Mn(dca)2 (MnC4N6) (space group P42/mnm) | PBEsol (remark: not the ground state) | bulk modulus K 30 GPa
Pt2B (space group P63/mmc) | optPBE-vdW | electronic density of states near the Fermi level (within about 0.4 eV) 0.501 states/eV per atom
InAl2P2Sb (space group I-4m2), (100) surface, 6.2 Å film | mBEEF | surface energy per unit area 0.8 J/m2
Hf2TiMoSi2 (space group P21/m), (1 0 0) facet, 13.8 Å slab | PBEsol | vacuum work function 3.2 eV
Pt2SSe3 (space group P3m1), neutral H interstitial, 24-atom cell | MS2 | electronic density of states near the Fermi level (within about 0.4 eV) 0.176 states/eV per atom
CuAu11Si2 (space group Cm), far pair | PBEsol | electronic density of states near the Fermi level (within about 0.4 eV) 0.314 states/eV per atom | pair interaction energy E_int (negative values indicate attraction) 0.088 eV
V2AlN (space group P63/mmc), neutral vanadium vacancy, 32 atoms/cell | MS-B86bl | electronic density of states near the Fermi level (within about 0.4 eV) 0.610 states/eV per atom
ZrGe3 (space group Cmcm) | PBEsol+D3(BJ) | heat of formation -0.6 eV/atom
LaY3Zn3Ga (space group R3m) | r2SCAN | ρ 5.883 g/cm3 | average nearest-neighbor distance 3.094 Å | lattice parameter a 5.106 Å | unit cell dimension c 25.19 Å | average nearest-neighbor distance around La (CN = 8) 3.152 Å | average nearest-neighbor distance around Y (CN = 8) 3.128 Å
Nb2AlC MAX phase, Br atom occupying a C lattice site, site fraction 1/8 | rev-vdW-DF2 | electronic density of states near the Fermi level (within about 0.4 eV) 0.403 states/eV per atom
LaY5Sb6 (space group C2/m), (0 1 0) facet, 13.1 Å slab | LDA | vacuum work function 4.2 eV
YNbIr2Sb2 (space group Pmn21), (1 0 0) facet, 8.9 Å slab | HSE06 | calculated band gap 0.3 eV